Computed values

compound & symmetry & system & method & remark & result & measured \\
\hline
L12 AuAg3(111) slab & Pm-3m, #221 & film 9.4 angstroms in thickness & GGA-PBEsol & - & mean distance to the closest neighbouring atom 2.846 angstrom; height difference between the highest and lowest nuclei in the film 6.988 angstrom; shortest interatomic distance 2.839 angstrom & - \\
hafnium titanate & Pmmm, #47 & - & r²SCAN & - & calculated density 7.002 g/cc; mean distance to the closest neighbouring atom 2.001 angstrom; cell length a 3.098 angstrom; b-axis lattice constant 6.649 angstrom; c-axis lattice parameter 6.685 angstrom; average distance d_avg from Hf to the 6 nearest atoms 2.050 angstrom & HfTiO4 (Pbcn): density = 7.21 g/cm³ \\
zirconium titanate(001) slab & P2/c, #13 & film 10.2 angstroms in thickness & GGA-PBEsol & - & mean distance to the closest neighbouring atom 1.931 angstrom; height difference between the highest and lowest nuclei in the film 8.630 angstrom; shortest interatomic distance 1.801 angstrom & - \\
Hf2NbTi3C6 & C2/m & neutral C vacancy (next to 2 Hf, 1 Nb and 3 Ti), 24-atom cell, from the pure elements & r²SCAN & doubtful: it includes the strain energy of another functional's geometry & defect formation energy 1.5 eV & - \\
NaCl-type calcium monoselenide(001) slab & - & film 8.9 angstroms in thickness & RPBE & doubtful: it includes the strain energy of another functional's geometry & surface energy σ 0.3 J/m2 & - \\
Ba2Sc4HfZrO12 & Pm & - & MACE-MPA-0 (machine-learned potential) & - & formation energy -3.4 eV/atom & - \\
CuCrAsBr & R3m, #160 & - & GGA-PBE & - & formation energy 0.0 eV/atom & - \\
HgSbSe3 & - & two-dimensional structure & PBEsol+D3 & - & mh* (harmonic average over directions) 0.248 m0 & - \\
rock-salt indium mononitride(001) slab & Fm-3m, #225 & film 9.3 angstroms in thickness & GGA-PBEsol & - & density of states within about 0.2 eV of the Fermi energy 0.167 states/eV per atom & - \\
ZnCdNi4O8 & F-43m & - & SevenNet-0 (machine-learned potential) & doubtful: the cell and its end members may not have kept one structure & ΔE_mix vs. Fd-3m ZnNi2O4 and Fd-3m CdNi2O4 9.302 meV atom⁻¹ & - \\
Sn4Ge2HfSiO16 & Fmmm, #69 & - & GGA-PBE & - & formation energy -1.9 eV/atom & - \\
Li2ClBr & P4/mmm, #123 & - & HSE06@PBE & - & calculated direct band gap 6.663 eV & - \\
Pt2AuAg(010) slab & C2/m, #12 & film 8.4 angstroms in thickness & PET-OMAD-S (machine-learned potential) & - & surface energy σ 1.7 J/m2 & - \\
Cd2SeTe(11-20) slab & R3m, #160 & film 4.5 angstroms in thickness & GGA-PBEsol & - & surface energy σ 0.2 J/m2 & - \\
MgCdIn4O8 & F-43m, #216 & - & revPBE+D3(BJ) & doubtful: it includes the strain energy of another functional's geometry & formation energy -1.6 eV/atom & - \\
nisbite (nickel diantimonide) & - & (010) facet, film 6.4 angstroms in thickness & GGA-PBE & - & vacuum work function 4.4 eV & - \\
In2Ga2AlAs5(11-20) slab & R3m, #160 & film 8.4 angstroms in thickness & GGA-PBE & - & ionization energy 5.0 eV & - \\
tellurium(IV) oxide & P4_32_12, #96 & neutral interstitial Cu atom, supercell size: 24 atoms, chemical potential limit: O-rich & GGA-PBE & doubtful: it includes the strain energy of another functional's geometry & defect formation energy 2.8 eV & - \\
CuAu-ordered GaAlN2 & - & neutral Ga antisite on the Al site, 32-site supercell, all Δμ = 0 relative to the elemental phases & AM05 & doubtful: it includes the strain energy of another functional's geometry & defect formation energy 1.6 eV & - \\
HfZr2CN2 & P-3m1, #164 & - & PET-OMat-S (machine-learned potential) & - & formation energy -1.6 eV/atom & - \\
diniobium pentoxide(100) slab & Pmmn, #59 & film 9.5 angstroms in thickness & PBE0@PBE & - & ionization energy 7.9 eV & Nb2O5 (phase not stated): ionisation energy = 7.79 eV \\
Ge2SSe & P2_1/m, #11 & two-dimensional structure, N = 2 layers & PW91 & - & electron affinity 3.5 eV & - \\
WMoS3Se & P3m1, #156 & vanadium substituting for W, 1/4 substitution & MACE-MPA-0+D3(BJ) (machine-learned potential) & - & energy of substitution 0.1 eV & - \\
GaAl2As3 & P3m1, #156 & - & GGA-PBEsol & - & cell length a 4.022 angstrom; c-axis lattice parameter 9.844 angstrom; calculated density 4.195 g/cc; mean distance to the closest neighbouring atom 2.461 angstrom; shortest interatomic distance 2.459 angstrom & - \\